Computed values

non-crystalline InGaZnO$_4$, O atom (bonded to 1 Ga and 3 Zn; 3.77 Å from the defect) at interstitial H (charge -1; as H on metal; nearest metals In at 1.8 Å, Zn at 2.0 Å, In at 2.2 Å, In at 2.7 Å and Zn at 2.8 Å); r²SCAN (remark: such values missed their lab check; a learned potential made the glass; usually not the lowest form at this charge); ¹⁷O quadrupole coupling constant (C_Q) -1.53 MHz; η (EFG) 0.86